Calculated properties

crystal, symmetry, system, method, E_form [eV per atom]
cubic Ba1 La1 Mn2 O6, No. 225, -, r2SCAN+U, -2.74
monoclinic Ca2 Cr5 O10, No. 12, -, r2SCAN+U, -2.57
trigonal Lu2 O5 Rb1 Sc1, No. 156, -, r2SCAN+rVV10, -3.46
La3Al, Cmcm, -, r2SCAN meta-GGA, -0.18
hexagonal Gd1 In1 Zn1, No. 194, -, r2SCAN meta-GGA, -0.53
rhombohedral Ca3 Li6 Mg2 O8, No. 166, -, r2SCAN meta-GGA, -2.53
rhombohedral In2 S1 Se2, No. 160, -, r2SCAN+rVV10, -0.70
tetragonal Bi1 Ca1 Cl1 O2, No. 107, -, r2SCAN meta-GGA, -2.21
trigonal Br6 Li1 V2, No. 149, -, r2SCAN+U, -1.18
trigonal Pt1 Se1 Te1, No. 156, -, optB86b-vdW, -0.37
Ta2ReRh, Fm-3m, -, r2SCAN meta-GGA, -0.38
Ag2TeS3, Cc, -, r2SCAN meta-GGA, -0.09
orthorhombic Ba1 Cu2 Ge2, No. 62, -, r2SCAN meta-GGA, -0.29
triclinic Al3 Ni1 O6, No. 1, -, r2SCAN+U, -2.75
AgAu2Sn2, P-3m1, no spin, r2SCAN meta-GGA, -0.06
triclinic F7 Hg1 Sn1, No. 1, -, optB86b-vdW, -1.84